Calculated properties

Q: What does SOGGA give for Fe2Pt3Pd7 in C2/m?
A: The theoretical bandgap is 0.00 eV.

Q: What does HSE06+D3(BJ) give for a sheet of Ga4TeSeS2?
A: The theoretical bandgap is 2.41 eV.